Computed values

The band of the Si-N stretch of NH2 bonded to Si (mixed with the motion of the slab's own bonds; one mode per cell) at the reacting site before the step N-H* + SiMe3(NMe2) → N-SiMe3* + HNMe2 on dimerized Si(100)-(2×1) slab with one Si–NH₂ and one Si–H bond per dimer (all Si–NH₂ on the same side of the row) (1.2 nm² cell) was studied in rev-vdW-DF2 (remark: not checked against measurements), where its out-of-plane IR intensity per cell equals 9.1 km/mol.
The band of the O-H stretch of hydrogen-bonded OH bonded to Si (the lower in wavenumber of 2 such; one mode per cell) at the reacting site after the step O-H* + Hf(OMe)4 → O-Hf(OMe)3* + MeOH on α-cristobalite SiO2(101) with 4.9 single silanols per nm² (1.6 nm² cell) was studied in GGA-PBEsol (remark: not checked against measurements; the product may have lower forms; rough, from few k-points), where its IR band intensity per simulation cell (sum over both field directions parallel to the surface) equals 1800 km/mol.